Within GGA-PBEsol, WTiSn₂Se₈ (space group C2/m) ((001) biaxial strain, ε_∥ = +1%, ε_⊥ = 0) is found to have a strain energy per atom of 0.962 meV/atom and a mean in-plane normal stress in the tension-positive convention of 0.656 GPa.